## reaction Al(C2H5)3* → Al(C2H5)2* + C2H5* on Al/Ni-terminated NiAl(110) precovered with 3.0 (Cp) per nm², 1.64 nm² cell
optB88-vdW//rev-vdW-DF2 results
remark: the same calculation in rev-vdW-DF2 missed its lab check on clean surfaces' barriers
activation barrier from the adsorbed reactant: 1.39 eV
energy of the transition state relative to the gas-phase reactant: 0.28 eV

## MoO2F2 + SiH4 → MoH(O)(SiH3O)F2 (addition, gas phase)
transition-state theory with Eckart tunneling on CCSD(T)//ωB97X-D3(BJ) results
remark: not checked against measurements; may be far slower at low pressure; its basis overbinds saddles with such heavy atoms, so the barrier is probably too low
log10 of the rate constant in cm³ molecule⁻¹ s⁻¹ (100 °C, high-pressure limit): -24.6
log10 of the rate constant in cm³ molecule⁻¹ s⁻¹ (200 °C, high-pressure limit): -22.2
log10 of the rate constant in cm³ molecule⁻¹ s⁻¹ (300 °C, high-pressure limit): -20.6
log10 of the rate constant in cm³ molecule⁻¹ s⁻¹ (400 °C, high-pressure limit): -19.4

## substitutional S (Ru site, 0.2 Å deep) in Ru/Si-terminated RuSi(110) (CsCl prototype), S relaxes off the site
rev-vdW-DF2 results
remark: this method missed its lab check on pure metals
substitution energy (S taken from gaseous H2S minus H2, Ru returned to solid Ru): 0.15 eV
segregation energy (from the like site 4.2 Å deep, negative if this site is favored): -3.76 eV

## tetragonal P4mm KNbO3(001) slab between two TiC(001) contacts held at the same potential, 17 cation planes thick, ending in KO, rock-salt TiC strained to fit the film, abrupt single-domain model
RPBE on r²SCAN+rVV10 geometries results
remark: the same calculation in HSE06 missed its lab check; the electrode is strained by up to 8.1%; sensitive to the k-mesh; carriers spilled into the film in r2SCAN+rVV10, so barriers and fields reflect a pinned band edge, not the interface
electron barrier (interface that the polarization points away from): 0.18 eV
electron barrier (interface that the polarization points toward): -0.50 eV
hole barrier (interface that the polarization points away from): 1.45 eV
hole barrier (interface that the polarization points toward): 2.13 eV

## orthorhombic Hf0.5Zr0.5O2 between TiN(111) electrodes with 5.6 more O per nm², interstitial H (2.6 Å into the electrode from the electrode's outer plane that the polarization points towards; nearest its centre are H at 0.0 Å, Ti at 1.7 Å and Ti at 1.7 Å) in a stack
PBEsol on r²SCAN geometries results
remark: atoms' shifts narrowly missed their lab check; one small model of the interface; the oxide has a head-to-head domain wall
initial-state Ti 2p binding-energy shift caused by the defect (one atom 2.2 Å from the defect's centre): -0.02 eV
initial-state Ti 2p binding-energy shift caused by the defect (mean over 2 atoms 3.2 Å from the defect's centre): -0.05 eV
initial-state Ti 2p binding-energy shift caused by the defect (one atom 3.3 Å from the defect's centre): 0.00 eV
initial-state N 1s binding-energy shift caused by the defect (mean over 5 atoms 3.4 Å from the defect's centre): 0.00 eV

## gaseous InMe2(NiPr2), name: (diisopropylamido)dimethylindium
ωB97M-V without VV10//ωB97X-D3(BJ) results
remark: not checked against measurements
mean static electronic polarizability: 21.8 Å³

## an antiparallel bilayer of ZrSe2 sliding from AbC AcB to AbC BaC stacking, at +4% biaxial strain, sites lettered from the bottom, anions in capitals
DFT (LDA) results
remark: not checked against measurements
2D elastic constant C11 of one layer: 54.5 N/m
2D elastic constant C12 of one layer: 5.6 N/m

## amorphous SiO2 with 4.1 OH per nm², C atom (in a molecule with no bond to the surface; bonded to H, 2 C and Zr; one of 5 alike) of intact adsorbed ZrCp(NMe2)3, coverage 0.69 per nm²
PBEsol ΔSCF on r²SCAN+rVV10 geometries results
remark: not checked against measurements; one small patch, and a learned potential made the glass; the surface is metastable, as it has a lower form; at best metastable, as a reacted form is lower
core-level C 1s binding-energy shift (relative to C bonded to H, 2 C and Zr in gaseous ZrCp(NMe2)3): 0.64 eV

## the gas-phase dissociative ionization e⁻ + GeH2(vinyl) → GeH2⁺ (as loosely held pieces) + C2H3 + 2 e⁻
B2GP-PLYP-D3(BJ)//ωB97X-D3(BJ) results
remark: not checked against measurements
thermochemical threshold energy at 0 K: 11.36 eV

## the gas-phase ion-pair formation e⁻ + WF6(NHMe2) → WF5(NHMe2)⁺ + F⁻ + e⁻
PBE0-D3(BJ)//ωB97X-D3(BJ) results
remark: not checked against measurements
thermochemical threshold energy at 0 K: 8.42 eV

## diamond-cubic Ge (Fd-3m), interstitial Zn, neutral, 1e20 defects/cm³
HSE06 (partly with r²SCAN force constants) + T-matrix and Boltzmann transport results
remark: the same calculation in r2SCAN missed its lab check; from a small supercell, whose images affect the defect strongly
mean phonon-defect scattering rate (0.5 THz): 0.043 ns⁻¹
mean phonon-defect scattering rate (1 THz): 0.95 ns⁻¹
mean phonon-defect scattering rate (1.5 THz): 20 ns⁻¹
mean phonon-defect scattering rate (2 THz): 88 ns⁻¹
mean phonon-defect scattering rate (3 THz): 44 ns⁻¹
mean phonon-defect scattering rate (4 THz): 90 ns⁻¹

## aqueous [WO(C6H4O2)(OH)2(H2O)] complex, distorted octahedral, singlet, ligand bound by 2 phenolic O; ligand, in any protonation state: catecholate
B3LYP-D4/C-PCM with no outer waters results
highest harmonic wavenumber: 3818 cm-1